First-principles data

Crystal & Symmetry & Method & Result \\
\hline
Au9Sn & C2/m & r2SCAN meta-GGA & states at Fermi level with spin-orbit coupling 0.30 per eV per atom \\
CoRhSe4 & P21/c & r2SCAN meta-GGA & nearest neighbours (Se–Se) 2.44 Å; nearest neighbours (Co–Se) 2.48 Å; nearest neighbours (Rh–Se) 2.50 Å \\
LiZnPO4·H2O & Pca21 & r2SCAN meta-GGA & theoretical band gap 5.08 eV \\
Ti3NbSb & P-1 & r2SCAN meta-GGA & states at the Fermi level 0.70 per eV per atom \\
Mg2Mn3O8 & R-3m & r2SCAN+U & Curie temperature 36 K; mean field temperature 91 K; Curie Weiss temperature 91 K; magnon bandwidth 31 meV; spin wave stiffness 7.9 meV Å²; exchange stiffness 0.22 pJ/m \\
Li2PtIn & F-43m & r2SCAN meta-GGA & nearest neighbours (Li–In) 2.74 Å; nearest neighbours (Li–Pt) 2.74 Å \\
VMnPd4 & Pmmm & r2SCAN meta-GGA & resistivity times mean free path along worst axis 27.8 ×10⁻¹⁶ Ω m² \\
Sc2RhPtGa4 & Amm2 & r2SCAN meta-GGA & electrons per atom (filled shells, Sc 3d) 1.8; band centre from the Fermi level (filled shells, Sc 3d) -2.08 eV; electrons per atom (filled shells, Rh 4d) 8.4; band centre from the Fermi level (filled shells, Rh 4d) -2.60 eV; electrons per atom (filled shells, Pt 5d) 8.9; band centre from the Fermi level (filled shells, Pt 5d) -3.95 eV \\